With r2SCAN+rVV10, we obtain for an adsorbed 2-atom In cluster on hydroxylated monoclinic-phase HfO2(-111) carrying 2.3 terminal and 2.3 bridging OH per nm² (lowest flat-lying form) a shortest intracluster In–In distance of 3.42 Å, a minimum distance to surface O atoms of 2.35 Å, a net Bader charge of the cluster of 0.43 e, a cluster-projected net spin moment, Hirshfeld scheme of 0.0 Bohr magnetons and an energy to detach the cluster from the support with its shape held frozen (positive if bound) of 2.19 eV.